Computed values

[DFT-PBEsol] ZrIrPt2 intermetallic [P4/mmm, no. 123], Hf incorporated on the Zr sublattice (Hf_{Zr}), 1 in every 8 substituted: ΔE_sub = -0.14 eV
[r2SCAN+D3(BJ)+SOC] kesterite Cu2ZnSnSe4, Te incorporated on the Cu sublattice (Te_{Cu}) (site 1 of 2), 1 in every 8 substituted (remark: doubtful: it includes the strain energy of another functional's geometry): ΔE_sub = 2.41 eV
[rVV10] Mg3In [P63/mmc], Pb substituting for In, 1 in 12 (remark: doubtful: it includes the strain energy of another functional's geometry): ΔE_sub = 0.24 eV
[DFT-r2SCAN] magnesium cadmium mercury telluride (MgCd2Hg2Te5) [F222, no. 22], Sb incorporated on the Te sublattice (Sb_{Te}) (next to 4 Hg), 1 in every 15 substituted: ΔE_sub = 1.13 eV
[r2SCAN+SOC] Rh3Ga5 intermetallic [P-1, no. 2], Pb incorporated on the Ga sublattice (Pb_{Ga}) (site 3 of 5), 1 in every 20 substituted (remark: doubtful: it includes the strain energy of another functional's geometry): ΔE_sub = 2.07 eV
[TM] HfRh6Ge3P [P-6m2, no. 187], Sn incorporated on the Ge sublattice (Sn_{Ge}), 1 in every 9 substituted (remark: doubtful: it includes the strain energy of another functional's geometry): ΔE_sub = 0.84 eV
[TM] ordered Sn0.25Si0.75 [P3m1, no. 156], Ge incorporated on the Sn sublattice (Ge_{Sn}) (site 2 of 2), 1 in every 8 substituted (remark: doubtful: it includes the strain energy of another functional's geometry): ΔE_sub = -0.39 eV
[DFT-PBEsol] Hf3Fe8Sn intermetallic [Cm, no. 8], Cu incorporated on the Fe sublattice (Cu_{Fe}) (site 2 of 4), 1 in every 24 substituted: ΔE_sub = 0.72 eV
[DFT-r2SCAN] Y5Ir3 [P63/mcm], Ta substituting for Y (14-fold site), 1 in 20: ΔE_sub = 0.91 eV
[r2SCAN+D3(BJ)] BeZnS2 [Pna21], Cu substituting for Zn, 1 in 8: ΔE_sub = 2.05 eV
[DFT-PBEsol] NbRuCoAg intermetallic [Pmmm, no. 47], Fe incorporated on the Co sublattice (Fe_{Co}), 1 in every 8 substituted: ΔE_sub = 0.15 eV
[PET-MAD-S 1.6 (machine-learned potential)] yttrium indium nitride (Y3InN2) [P63/mmc, no. 194], Bi incorporated on the Y sublattice (Bi_{Y}) (3-fold site), 1 in every 18 substituted: ΔE_sub = 2.34 eV